{"compound": "Ga4SbAs3", "space_group": "P-43m, cubic", "system": "neutral As on the Sb site (AsSb), 32-site supercell, all Δμ = 0 relative to the elemental phases", "method": "DFT-PBE", "formation energy [eV]": -0.51}
{"compound": "Bi2O2IBr", "space_group": "Pmn21", "method": "SevenNet-0 (machine-learned potential)", "formation energy [eV per atom]": -1.04}
{"compound": "wurtzite CdTe", "space_group": "P63mc", "system": "(10-10) surface, 12.1 Å film", "method": "DFT-PBE", "surface energy [J/m²]": 0.18}
{"compound": "NiCo4Fe2", "space_group": "C2/m, monoclinic", "method": "MEAM (force field)", "lowest optical phonon at the zone centre (negative if imaginary) [cm⁻¹]": 130.1}
{"compound": "ZrSi2", "space_group": "Cmcm", "system": "(001) surface, 9.2 Å film", "method": "DFT-PBE", "work function [eV]": 4.30, "experiment": "ZrSi2 (Cmcm): work function 3.8 eV (298 K)"}
{"compound": "SnSi3Ge4", "space_group": "Amm2, orthorhombic", "system": "(010) biaxial strain ε = -2.4% (a {110} plane of the underlying cubic structure)", "method": "AM05", "theoretical gap between filled and empty levels [eV]": 0.000}
{"compound": "FeCr2InO4Cl4", "system": "two-dimensional structure", "method": "DFT (LDA)", "remark": "not the ground state; doubtful: it includes the strain energy of another functional's geometry", "energy of mixing from InCr3O4Cl4 and InFe3O4Cl4 as such sheets [meV/atom]": 6.751}
{"compound": "alpha-ThSi2-type LaSi2", "space_group": "I41/amd, tetragonal", "system": "(100)-oriented surface, 6.5 Å thick layer", "method": "DFT-PBE", "mean distance to the nearest neighbour [Å]": 2.600, "distance between the film's outermost nuclei [Å]": 4.391, "shortest distance between two atoms [Å]": 2.350}
{"compound": "Zr4CuAuSe8", "space_group": "F-43m", "method": "DFT-r2SCAN", "remark": "doubtful", "density of states within about 0.4 eV of the Fermi level [states/eV per atom]": 0.382}
{"compound": "ZrHfO4", "space_group": "P-4m2, tetragonal", "system": "neutral Zr vacancy (VZr), 24-site supercell, all Δμ = 0 relative to the elemental phases", "method": "SevenNet-0 (machine-learned potential)", "formation energy [eV]": 15.32}
{"compound": "SnPd", "system": "film with its surfaces parallel to the (100) planes, around 9 angstroms thick, outermost tin swapped out for germanium", "method": "DFT-PBE", "work function [eV]": 4.48}
{"compound": "rhombohedral Sb", "system": "neutral Sb self-interstitial (Sb_i), 32-atom supercell", "method": "DFT-PBEsol", "largest shift of a host atom [Å]": 0.422}